At the r2SCAN meta-GGA level, Ag5Al4 (Cmcm) shows a computed band-gap energy of 0.0 eV. According to HSE06 hybrid DFT, InCd2AgS4 (Cm) has a computed smallest direct gap of 1.26 eV. At the r2SCAN meta-GGA level, In4Mg5Li (P-1) shows an atomic volume of 22 Å3/atom. According to r²SCAN+rVV10, VInO4 (Cmcm) has a magnetic moment of 0.0 μB/atom. At the HSE06 hybrid DFT level, HgSb2O6 (P-31m) shows a computed band-gap energy of 2.1 eV. According to r2SCAN meta-GGA, monoclinic In2Ge2O7 has a G-modulus of 54 GPa and an E of 144 GPa. According to r2SCAN meta-GGA, Ti15MoS32 (R-3m) has a bulk elastic modulus of 52 GPa. At the r2SCAN meta-GGA level, a FeCo2O4(110) slab (Imma) shows a valence band maximum below the vacuum level of 4.6 eV.